| formula | system | theory | remark | result |
|---|---|---|---|---|
| tetragonal AlInAs₂(100) [zincblende (110)] with a cubic CdSe(110) overlayer | - | r²SCAN+rVV10 | not checked against measurements | valence offset (film less substrate) -0.74 eV; conduction offset (film less substrate) -0.95 eV |
| PdSe2 on WSe2 | - | HSE06 with r²SCAN's spin-orbit shift | - | calculated lower sheet's gap 1.720 eV; calculated upper sheet's gap 2.252 eV |
| CsCl-type TmTl(100)/cubic ZnAl₂O₄(100) | - | r²SCAN+rVV10 | - | shortest distance across 2.12 Å; interface dipole -1.08 eV |
| LuSi on Si(111), with segregated Ti | - | r²SCAN with HSE06 band edges | this method failed its lab check | electron barrier 0.42 eV; hole barrier 0.70 eV |
| interstitial chlorine segregated at the ZrSi₂(010)/Si(001) interface | sheet concentration of 1.69×10¹⁴ atoms/cm² | r2SCAN | another sort of site lies lower; a lone dopant may differ; an idealized interface; this method failed its lab check | electron barrier 0.35 eV; hole barrier 0.43 eV |
| I4/mcm Ta5Si3(211) on R-3m YOF(0001) | - | r²SCAN+rVV10 with HSE06 band edges | this method failed a lab check: a barrier's change between two metals on one substrate | electron barrier 2.14 eV; hole barrier 4.52 eV |
| Sn in place of Si at the interface of TiSi(101) on Si(001) | 1.69×10¹⁴ per cm² | HSE06 | an idealized interface; the same calculation in r2SCAN failed its lab check | electron barrier 0.55 eV; hole barrier 0.61 eV |
| Pn-3m Ag2O(110) on F-43m ThNiSn(110) | - | r²SCAN+rVV10 with HSE06 band edges | - | valence offset (film less substrate) -0.87 eV; conduction offset (film less substrate) -0.08 eV |
| As in place of Si at the interface of TiC(111) on 4H-SiC(0001) | 3.05×10¹⁴ per cm² | HSE06 | the cell has a built-in field; a lone dopant may differ; an idealized interface; the same calculation in r2SCAN failed its lab check on Si and Ge | electron barrier 0.99 eV; hole barrier 2.15 eV |
| bilayer with MoSTe on top of GaS | - | r²SCAN+rVV10 with HSE06 band edges | this method failed a lab check: barrier for holes | hole barrier from the lower sheet into the upper -2.069 eV |
| crystalline MoPd–a-HfO₂ interface, interfacial oxygen 7 nm⁻² | - | r2SCAN | a learned potential made the glass | work function of the parted electrode 5.826 eV; unrelaxed work of separation 2.341 J/m² |
| trirutile MgTa₂O₆(101) with a cubic V₃Sn(100) overlayer | - | r²SCAN+rVV10 with HSE06 band edges | this method failed a lab check: a barrier's change between two metals on one substrate | electron barrier 0.53 eV; hole barrier 3.92 eV |
| Mo(110)/TiC(110) (rock salt structure) interface | - | r²SCAN+rVV10 | - | spacing 1.49 Å |
| tetragonal MoO₂(001)/cubic TiW(100) [bcc (100)] | - | r²SCAN+rVV10 | - | work of separation 3.97 J/m²; shortest distance across 1.86 Å; contact potential 0.62 eV |
| Ir(001)/LiTaO₃(101̄0) (lithium niobate structure) interface | - | r²SCAN+rVV10 | - | spacing 1.69 Å |
| cubic CdTe(100)/orthorhombic Te₂SO₇(010) | - | r²SCAN+rVV10 | - | work of separation 0.18 J/m²; shortest distance across 2.75 Å; interface dipole 0.32 eV |
| Pt₃Sn(111)/CdF₂(110) (fluorite structure) interface | - | r²SCAN+rVV10 | - | spacing 2.44 Å |
| Cu(001) on Al2O3(11−20) (corundum structure) | - | r²SCAN+rVV10 | - | spacing 1.72 Å |
| Ti₂Pd/H-terminated diamond(001) contact | - | r²SCAN with HSE06 band edges | this method failed its lab check | electron barrier 4.53 eV; hole barrier 0.77 eV |
| La₀.₅Bi₀.₅Al₀.₅Lu₀.₅O₃/KTa₀.₇₅Nb₀.₂₅O₃, pseudomorphic on SrTiO₃(001) | - | a dielectric-dependent hybrid + SOC | - | hole barrier from the first layer into the second 1.185 eV; calculated first layer's gap 3.650 eV; calculated second layer's gap 3.551 eV |
| Nb₃Ga₂/diamond(110) contact | - | r2SCAN | - | interface energy 4.16 J/m² |
| monoclinic La₂Si₂O₇(001) with a rhombohedral Ga₂O₃(101̄1) overlayer | - | r²SCAN+rVV10 with HSE06 band edges | - | valence offset (film less substrate) -1.09 eV; conduction offset (film less substrate) -3.41 eV |
| a-Ga₀.₇La₀.₃O₁.₅ gate dielectric on GaN | - | dielectric-dependent PBE0 | a learned potential made the glass | calculated insulator gap 5.066 eV |
| TiCu/diamond(001) contact | - | r²SCAN with HSE06 band edges | this method failed its lab check | electron barrier 3.70 eV; hole barrier 1.60 eV |